3C-carborundum, Fe_Si defect, charge state +2, 2 unpaired electrons by DFT (r2SCAN) → onsite force constant Φii of the iron atom along any direction 21.9 eV/Å²
α-Ga2O3 [R-3c], Fe on Ga's site, charge +2, 3 unpaired electrons by DFT (r2SCAN) → on-site force constant of Fe along the softest direction 29.0 eV/Å², intermediate principal on-site spring constant k_mid of iron 32.1 eV/Å², on-site force constant of Fe along the stiffest direction 32.1 eV/Å²
zinc-blende boron nitride, Fe_i defect, charge state +1, 1 unpaired electron by hybrid DFT (HSE06) (remark: from a small supercell, whose images affect the defect strongly; rough, as a distortion around the defect is nearly unstable) → on-site force constant of Fe along the softest direction 45.5 eV/Å², intermediate principal on-site spring constant k_mid of iron 54.0 eV/Å², on-site force constant of Fe along the stiffest direction 55.8 eV/Å²
AlSb [F-43m], interstitial Fe, neutral, 2 unpaired electrons by DFT (r2SCAN) → onsite force constant Φii of the iron atom along any direction 2.0 eV/Å²